We ran r²SCAN+rVV10 on Ru$_2$FeTi$_3$P$_3$ [Amm2, orthorhombic] and found that its mass density is 6.91 g/cc, its cohesive energy E$_c$ is 5.92 eV per atom and its density of states at the Fermi level is 0.598 per eV per atom.

When Al$_3$SbTe$_3$ [Pmm2, orthorhombic] is calculated with r²SCAN+rVV10, the mass density is 4.45 g/cc, the signed distance to the hull of all other phases (positive above) is 9 meV atom⁻¹ and the cohesive energy E$_c$ is 3.51 eV per atom.

We ran DFT (r2SCAN) on MgAl4SiP6 [P-421m] and found that its mass density is 2.33 g/cc, its signed distance to the hull of all other phases (positive above) is 13 meV atom⁻¹ and its cohesive energy E$_c$ is 4.09 eV per atom.

We ran r²SCAN+U on NiSr$_2$O$_3$ [Immm, orthorhombic] and found that its mass density is 5.53 g/cc and its signed distance to the hull of all other phases (positive above) is 46 meV atom⁻¹.

We ran r²SCAN+U on MnCsO$_2$ [Pbca, orthorhombic] and found that its mass density is 4.80 g/cc, its signed distance to the hull of all other phases (positive above) is 119 meV atom⁻¹ and its density of states at the Fermi level is 0.27 per eV per atom.

We ran r²SCAN+U on Tm9Cr3Sb4O28 [P2] and found that its mass density is 8.23 g/cc and its signed distance to the hull of all other phases (positive above) is 6 meV atom⁻¹.

When the magnesium molybdenum boride MgMoB4 [P6/mmm, No. 191] is calculated with DFT (r2SCAN), the mass density is 5.00 g/cc, the signed distance to the hull of all other phases (positive above) is 33 meV atom⁻¹, the cohesive energy E$_c$ is 5.67 eV per atom and the density of states at the Fermi level is 0.16 per eV per atom.

When TiMnO$_4$ [I4$_1$md, tetragonal] is calculated with r²SCAN+U, the mass density is 4.68 g/cc and the signed distance to the hull of all other phases (positive above) is 21 meV atom⁻¹.

When In$_{23}$Rb$_6$Sb$_{17}$ [P3, trigonal] is calculated with r²SCAN+rVV10, the mass density is 5.32 g/cc, the signed distance to the hull of all other phases (positive above) is 40 meV atom⁻¹ and the cohesive energy E$_c$ is 2.73 eV per atom.

We ran DFT (r2SCAN) on Ag$_3$YOIBr$_3$ [P4/nmm, tetragonal] and found that its mass density is 6.05 g/cc, its signed distance to the hull of all other phases (positive above) is 42 meV atom⁻¹ and its cohesive energy E$_c$ is 3.62 eV per atom.

When K$_2$Sb [R-3m, rhombohedral] (non-spin-polarized) is calculated with DFT (r2SCAN), the mass density is 2.73 g/cc and the cohesive energy E$_c$ is 1.97 eV per atom.

We ran r²SCAN+U on the barium yttrium manganese oxide BaYMn2O5 [P4/nmm, No. 129] and found that its mass density is 5.86 g/cc, its signed distance to the hull of all other phases (positive above) is -9 meV atom⁻¹ and its density of states at the Fermi level is 0.07 per eV per atom.

We ran DFT (r2SCAN) on Al$_2$GaScLa$_4$O$_{12}$ [R-3, rhombohedral] and found that its mass density is 6.49 g/cc, its signed distance to the hull of all other phases (positive above) is 19 meV atom⁻¹ and its cohesive energy E$_c$ is 6.69 eV per atom.

We ran DFT (r2SCAN) on CaGa2O4 [P2/m] and found that its mass density is 4.91 g/cc, its signed distance to the hull of all other phases (positive above) is 89 meV atom⁻¹ and its cohesive energy E$_c$ is 5.07 eV per atom.

When V$_7$InO$_{18}$ [R32, rhombohedral] is calculated with r²SCAN+U, the mass density is 2.28 g/cc and the signed distance to the hull of all other phases (positive above) is 35 meV atom⁻¹.

In experiments on Y2S3 (P21/m), the cohesive energy is 5.91 eV per atom (heats of formation). In experiments on Y2S3 (monoclinic, P21/m), the density is 3.86 g/cm³. We ran DFT (r2SCAN) on Y$_2$S$_3$ [Pnma, orthorhombic] and found that its mass density is 4.20 g/cc, its signed distance to the hull of all other phases (positive above) is 17 meV atom⁻¹ and its cohesive energy E$_c$ is 5.81 eV per atom.

When Ir$_2$Sm$_5$O$_{12}$ [I4$_1$/a, tetragonal] is calculated with DFT (r2SCAN), the mass density is 8.88 g/cc and the signed distance to the hull of all other phases (positive above) is 54 meV atom⁻¹.

We ran r²SCAN+rVV10 on LiBe$_5$NO$_2$F$_{12}$ [P1, triclinic] and found that its mass density is 1.81 g/cc and its cohesive energy E$_c$ is 4.89 eV per atom.

When HgOs$_5$Ti$_4$Hf$_2$ [P4/mmm, tetragonal] is calculated with DFT (PBEsol), the mass density is 14.91 g/cc and the density of states at the Fermi level is 0.43 per eV per atom.

When CdCaO$_2$ [R-3m, rhombohedral] is calculated with DFT (r2SCAN), the mass density is 5.75 g/cc, the signed distance to the hull of all other phases (positive above) is 1 meV atom⁻¹ and the cohesive energy E$_c$ is 4.46 eV per atom.

We ran DFT (r2SCAN) on AgCu$_7$ [Pmmm, orthorhombic] and found that its mass density is 9.39 g/cc, its signed distance to the hull of all other phases (positive above) is 50 meV atom⁻¹, its cohesive energy E$_c$ is 3.72 eV per atom and its density of states at the Fermi level is 0.27 per eV per atom.

When SrYAlTiO6 [Pc] is calculated with MS2, the mass density is 5.27 g/cc.

We ran r²SCAN+rVV10 on BiAgCaTe$_3$ [P3m1, trigonal] and found that its mass density is 6.69 g/cc and its cohesive energy E$_c$ is 3.29 eV per atom.

We ran r²SCAN+rVV10 on Al$_2$MgSiN$_4$ [Pmn2$_1$, orthorhombic] and found that its mass density is 3.23 g/cc, its signed distance to the hull of all other phases (positive above) is 4 meV atom⁻¹ and its cohesive energy E$_c$ is 5.71 eV per atom.

When Y$_5$Ge$_6$ [Cmmm, orthorhombic] is calculated with DFT (r2SCAN), the mass density is 5.95 g/cc, the signed distance to the hull of all other phases (positive above) is 45 meV atom⁻¹, the cohesive energy E$_c$ is 4.85 eV per atom and the density of states at the Fermi level is 0.38 per eV per atom.

We ran r²SCAN+U on Mo$_2$FeO$_4$ [I4$_1$/amd, tetragonal] and found that its mass density is 6.07 g/cc and its signed distance to the hull of all other phases (positive above) is -12 meV atom⁻¹.

We ran DFT (r2SCAN) on MgInAlO4 [P2/m] and found that its mass density is 4.92 g/cc, its signed distance to the hull of all other phases (positive above) is 25 meV atom⁻¹ and its cohesive energy E$_c$ is 5.41 eV per atom.

When Ta$_2$HfMg$_3$Nd$_2$La$_2$Ba$_2$O$_{18}$ [P2$_1$/c, monoclinic] is calculated with DFT (r2SCAN), the mass density is 7.38 g/cc and the signed distance to the hull of all other phases (positive above) is 13 meV atom⁻¹.

When CaFe2O4-type La$_2$BaO$_4$ is calculated with SCAN, the mass density is 6.38 g/cc.

When Be$_2$RuGdB$_2$ [Pbam, orthorhombic] is calculated with DFT (r2SCAN), the mass density is 7.29 g/cc, the signed distance to the hull of all other phases (positive above) is 180 meV atom⁻¹, the cohesive energy E$_c$ is 5.38 eV per atom and the density of states at the Fermi level is 0.29 per eV per atom.

When Sr$_2$Li$_2$K$_5$Te$_3$ [P-3m1, trigonal] is calculated with r²SCAN+rVV10, the mass density is 2.20 g/cc, the signed distance to the hull of all other phases (positive above) is 70 meV atom⁻¹, the cohesive energy E$_c$ is 2.53 eV per atom and the density of states at the Fermi level is 0.37 per eV per atom.

We ran r²SCAN+U on Mg$_6$B$_{14}$O$_{25}$NI [F23, cubic] (non-spin-polarized) and found that its mass density is 3.14 g/cc.